First-principles data

ScP [F-43m] by HSE06 → calculated least direct gap 2.43 eV, density 2.43 g/cm³; vs observed: ScP (Fm-3m): band gap 1.1 eV, density 3.28 g/cm³ (X-ray)
B2S2Se [No. 8] by HSE06 → calculated least direct gap 3.20 eV
CsTiVF6 [Imma] by r²SCAN → calculated least direct gap 0.18 eV
CaMgP2Se6 [No. 163] by HSEsol → calculated least direct gap 3.05 eV, density 3.89 g/cm³, energy above competing phases 25 meV/atom